a La₅Ga₂(001) slab (C2/c) (4.3 Å thick film) was studied in r²SCAN, where its density of electronic states g(E) within roughly 0.2 eV on either side of the Fermi level equals 1.103 states/eV per atom.
Within HISS, the (100) surface of BaH2TeO2F4 (Pmn21) (12.3 Å film) is found to have an electron affinity (EA) of 1.35 eV.
P_Te (site 3 of 4) in MgCd₅S₂Te₄ (P3m1) (1-in-12 replacement) was studied in BEEF-vdW (remark: doubtful), where its total magnetization of the cell equals 0.273 μB and its highest spin moment of any atom equals 0.032 μB.
Within r2SCAN+D3(BJ)-ATM, Va_O[0] (site 2 of 4) in VP₂O₇ (P1) (40-site supercell, all Δμ = 0 relative to the elemental phases) (remark: doubtful: it includes the strain energy of another functional's geometry) is found to have a defect formation energy of 4.32 eV.
Within r2SCAN+rVV10, the (10-10) surface of Sc4Pd2AgIn (R-3m) (4.1 Å film) is found to have an electron work function of 3.39 eV.
Within SevenNet-l3i5 (machine-learned potential), V_Nb[0] in Ta₂Nb (I4/mmm) (niobium-rich, 27 atoms/cell) is found to have a defect formation energy of 2.89 eV.
Within SevenNet-0 (machine-learned potential), Y₂IrSi₂ (P4/mbm) (remark: doubtful: the cell is unstable against strain in DFT) is found to have an elastic stiffness coefficient c44 of 59.03 GPa and a polycrystalline Poisson's ratio ν (Hill average) of 0.362.
a NaMgCuF₆(112̄0) slab (P312) (10.3 Å thick film) was studied in HSE06 (remark: doubtful: the run may have ended in a false, metastable or unconverged electronic or spin state), where its computed energy gap equals 2.79 eV.